First-principles data

CaPd2Sb (space group Pnma), (110) surface, 7.8 Å film by HISS -> DOS near EF (about ±0.2 eV) 0.472 states/eV per atom
triclinic Pb₂Sn₄SSe₅ (space group No. 1), chlorine replacing selenium (Cl_Se) (site 3 of 5), sublattice concentration 1/10 by DFT-r2SCAN -> ΔE_sub -0.1 eV
tetragonal La₃O₄At (space group No. 123), sulfur replacing oxygen (S_O), sublattice concentration 1/16 by DFT-r2SCAN -> theoretical widest gap in the density of states around EF 2.687 eV, theoretical HOMO-LUMO gap 2.687 eV
orthorhombic ScBiO₄ (space group No. 65) by MACE-MPA-0 (machine-learned potential) -> G_VRH 67.45 GPa, aggregate Young's modulus Y (VRH) 174.6 GPa, VRH Poisson's ratio 0.294, longitudinal acoustic velocity (polycrystalline average) 5.948 km/s, polycrystalline transverse sound velocity 3.213 km/s, θD from the mean sound velocity 448.8 K
In2PAs (space group Cc), neutral As-on-P antisite (site 2 of 2), 32-atom cell by DFT-HSE06 -> theoretical widest gap in the density of states around EF 0.803 eV, theoretical HOMO-LUMO gap 0.803 eV
tetragonal LaBi₂O₄I (space group No. 123) by TASK -> theoretical widest gap in the density of states around EF 2.288 eV, theoretical HOMO-LUMO gap 2.288 eV
triclinic In₆GaP₄As₃ (space group No. 1), neutral gallium-on-phosphorus antisite defect (Ga_P) (site 1 of 4), 28-atom supercell, referenced to the pure elements by r2SCAN+D3(BJ)-ATM (remark: doubtful: it includes the strain energy of another functional's geometry) -> formation energy E_f 2.3 eV
trigonal Ba₂CaS₃ (space group No. 164), cesium replacing barium (Cs_Ba), sublattice concentration 1/8 by DFT-HSE06 (remark: doubtful: it includes the strain energy of another functional's geometry) -> ΔE_sub 4.7 eV
PtTe5 (space group P2/m), (100) surface, 5.1 Å film by DFT (LDA) (remark: doubtful: it includes the strain energy of another functional's geometry) -> surface energy γ 0.5 J m-2
gahnite (ZnAl₂O₄), phosphorus replacing zinc (P_Zn), sublattice concentration 1/8 by DFT-HSE06 -> unit cell dimension a 8.117 Å, mean dopant–neighbour distance over the 4 closest atoms 2.079 Å, lattice volume change on a per-atom basis 1.351 %
hexagonal Zr₆Ga₂Al (space group No. 189) by DFT-PBEsol (remark: without LO-TO splitting) -> top zone-centre optical mode 364 cm⁻¹
hexagonal BaHfAu₂Ga₂ (space group No. 187), (112̄0) face, d_slab = 6.7 Å by HISS+SOC -> theoretical band gap 0.0 eV